cubic perovskite strontium metasilicate, pressurized to 15 GPa by DFT-r2SCAN → ε_s 15 [observed: SrSiO3 (C2/c) at ambient pressure: static permittivity 7 (approximate value)]
ZnGa4P4S in R3m by DFT-PBEsol → ε_s 12
beryllium magnesium sulfide (BeMg3S4) in Cm, No. 8 by DFT-r2SCAN → ε_s 7
sodium aluminum sulfide (NaAlS2) in I-42d, No. 122, using the AgAlS2 cell parameters by DFT-r2SCAN → ε_s 6